Q: What does SCAN give for ordered Na₀.₅Li₀.₅Ta₀.₅Nb₀.₅O₃ (R3) (remark: doubtful: it includes the strain energy of another functional's geometry)?
A: The formation enthalpy is -2.9 eV/atom.

Q: What does LDA give for IrRu (C2/m) (remark: doubtful: it includes the strain energy of another functional's geometry)?
A: The formation enthalpy is 0.0 eV/atom.

Task: estimate the LDA result for W2S3Se (Cm) (remark: doubtful: it includes the strain energy of another functional's geometry).
Answer: formation enthalpy -0.9 eV/atom

Task: estimate the GGA-PBEsol result for AlGaB2N4 (Amm2).
Answer: formation enthalpy -0.9 eV/atom

Task: estimate the r²SCAN result for L12 Fe3Ga (Pm-3m) (remark: doubtful: it includes the strain energy of another functional's geometry).
Answer: formation enthalpy -0.1 eV/atom

Q: What does r²SCAN give for CrTiO₄ (Pmn2₁) (remark: doubtful: it includes the strain energy of another functional's geometry)?
A: The formation enthalpy is -2.7 eV/atom.

Q: What does GGA-PBEsol give for ordered Hf₀.₅Zr₀.₅ (P-6m2) (remark: doubtful: it includes the strain energy of another functional's geometry)?
A: The formation enthalpy is 0.0 eV/atom.

Task: estimate the PW91 result for ordered Ta₀.₅Nb₀.₅PO₅ (P4mm).
Answer: formation enthalpy -2.6 eV/atom